Calculated properties

clean (100)-oriented TiN surface, reaction Mo(cht)(CO)3 → C10H7MoO3* + H* (by C-H scission, on the surface's metal atoms; Mo(cht)(CO)3 = tricarbonyl(cycloheptatriene)molybdenum) at a full inhibitor layer of ethanol (bound by EtOH → C2H5O* + ½ H2; 6.7 per nm²), less one molecule per cell,, cell footprint 1.78 nm²
functional: rev-vdW-DF2//r2SCAN+rVV10
remark: not checked against measurements; a product has no bond to the surface, and might desorb
ΔE, separated reactants → adsorbed products: 1.06 eV